* clean (0001) surface of ruthenium, TiCl4 adsorbed on a full inhibitor layer of butanethiol (bound by BuSH → C4H9S* + ½ H2; 5.7 per nm²), cell footprint 1.57 nm²: r2SCAN+rVV10 d(Ti_mol···H_inh), shortest 2.90 angstrom, Ti height of the precursor above the pristine layer's top heavy atom 3.0 angstrom, net Bader charge of the adsorbed molecule -0.37 e